the gas-phase dissociative ionization e⁻ + MnCp(CO)(NH3) → Mn(CO)(NH3)⁺ + Cp + 2 e⁻ was studied in r2SCAN-D4//ωB97X-D3(BJ) (remark: not checked against measurements; a ground state's spin is unsure), where its thermochemical threshold at 0 K equals 9.09 eV.

An O atom (neighbours Ga at 1.80 Å (which has 4 O), Ga at 1.83 Å (4 O)) in amorphous gallium-zinc oxide (2:1 Ga:Zn) (undefected host, quenched structure no. 6, broadening width 1 eV, energies corrected to reproduce the experimental peak in ZnO) was studied in LAK with a full core hole on r2SCAN geometries (remark: such values missed their lab check; a learned potential made the glass), where its O K-edge onset energy (σ = 0.25 Mb) equals 531.89 eV, its center of gravity of the O K-edge absorption from 528 to 548 eV equals 538.40 eV, its E_peak (O K-edge XAS, peak 1 of 2) equals 533.7 eV and its O K-edge absorption peak energy (2nd of 2 peaks) equals 536.9 eV.

the aqueous conversion of [Ce(C2H6O7P2)(H2O)6]⁺ (capped square antiprismatic, doublet, ligand bound by 1 alcohol OH and 2 phosphoryl O, protonated at coordinated alcohol O and phosphoryl O ×2) to [Ce(C2H6O7P2)(H2O)6]⁺ (square antiprismatic, doublet, ligand bound by 2 phosphoryl O, protonated at alcohol O and phosphoryl O ×2) (ligand, in any protonation state: 1-hydroxyethane-1,1-diphosphonate) was studied in r2SCAN-D4/SMD//B3LYP-D4 with no outer waters (remark: not checked against measurements; Ce's f orbital was held fixed, which can move it by several kJ/mol), where its standard-state Gibbs free energy change (25 °C) equals -4.3 kJ/mol.

An H atom (neighbours Ga at 1.58 Å (which has 3 O), In at 2.28 Å (5 O); nearest O at 2.49 and 2.68 Å) at interstitial H (charge -1; as H on metal; nearest metals Ga at 1.6 Å, In at 2.3 Å, In at 2.9 Å, In at 3.5 Å and In at 3.6 Å) in amorphous indium-gallium oxide (2:1 In:Ga) was studied in HSE06 on r2SCAN geometries (remark: such values missed their lab check, which had only other elements; a learned potential made the glass; usually not the lowest form at this charge; includes a lasting rearrangement of the glass), where its ²H C_Q equals 0.069 MHz and its η_Q equals 0.18.

Within r2SCAN with HSE06 band edges, an Ag(i) center in ordered Hf0.5Zr0.5O2 (Cmmm) (growth conditions chosen to minimise the dopant's formation energy, Ag chemical potential 0 eV referenced to the element) (remark: a lower state may be missing; not checked against measurements) is found to have an E_f(q = +3, E_F = E_VBM) of -1.82 eV, an E_f(q = +2, E_F = E_VBM) of -0.68 eV, an E_f(q = +1, E_F = E_VBM) of 0.95 eV, an E_f(q = 0, E_F = E_VBM) of 5.74 eV, an E_f(q = -1, E_F = E_VBM) of 9.87 eV and a ΔH_f (E_F = E_VBM + E_g/2) of 3.60 eV.

Within r2SCAN, K diffusing by the vacancy mechanism in ZrSi2 (Cmcm) (on Si's site, paired with a Si vacancy, axes c < a < b) is found to have a Bader atomic charge of potassium in the transition-state configuration of 0.54 e, a μ(K) at the transition state of 0 μB, a relaxation volume ΔV_rel at the transition state of 14.9 Å^3, a shortest K–Si separation in the transition-state geometry of 2.82 Å and a shortest K–Zr separation in the transition-state geometry of 2.86 Å.

A surface Ti atom (bonded to 5 O, and to Cl of the adsorbate; 0.8 Å below the adsorbate-free surface's top heavy atom; one of 2 alike) beside intact adsorbed SiH2Cl2 on clean anatase TiO2(101) surface (surface coverage 0.86 nm⁻²) was studied in HSE06 ΔSCF on r2SCAN+rVV10 geometries (remark: its lab check passed, but had no case like this; at best metastable, as a reacted form is lower; less sure for a transition metal in a compound), where its Ti 2p3/2 CLS relative to the substrate component equals -0.17 eV.

Within HSE06 on r2SCAN geometries, a Ga atom (bonded to 5 O at 1.82 to 2.25 Å) in amorphous gallium-zinc oxide (5:1 Ga:Zn) (pristine, quenched model 8) (remark: such values missed their lab check; a learned potential made the glass) is found to have a C_Q(⁷¹Ga) of -26.2 MHz.